{"formula": "VNO2Cl6", "sg": "Cmmm, orthorhombic", "xc": "rev-vdW-DF2", "formation energy [eV/atom]": -0.69}
{"formula": "SnHfMoSe6", "sg": "P3m1, trigonal", "xc": "optPBE-vdW", "remark": "doubtful: it includes the strain energy of another functional's geometry", "formation energy [eV/atom]": -0.63}
{"formula": "NaCrHfTe4", "sg": "Cm", "xc": "DFT-PBEsol", "volume [Å³/atom]": 29.6}
{"formula": "Ga6AlPSb6", "sg": "Imm2, orthorhombic", "xc": "HISS", "volume [Å³/atom]": 27.0}